First-principles data

Q: What does HSE06 give for the B-for-C substitution in the near-interface region of SiO<sub>2</sub> on polar-oriented 4H-SiC (d = 1.3 Å into 4H-SiC, interface 1: SiO<sub>2</sub>/Si-face 4H-SiC(0001)) (remark: one site in one model; this method missed its lab check)?
A: The transition level above valence band of 4H-SiC (0/-1) is 0.67 eV.

Task: estimate the HISS result for an interstitial C atom close to the interface between Al<sub>2</sub>O<sub>3</sub> and 4H-SiC(0001) (0.6 Å into a-Al<sub>2</sub>O<sub>3</sub> from interface 2 (C-face 4H-SiC(000-1)/Al<sub>2</sub>O<sub>3</sub>), coordinated by 1 C and 1 O in charge state +2, by 1 Al, 1 C and 1 O in charge state -4) (remark: one site in one model; a metastable level in HSE06; includes a wider rearrangement of the stack; not converged with the cell's size; the same calculation in HSE06 missed its lab check).
Answer: transition level above valence band of 4H-SiC (-1/-2) 1.65 eV, transition level above valence band of 4H-SiC (-2/-3) 2.34 eV and transition level above valence band of 4H-SiC (-3/-4) 1.90 eV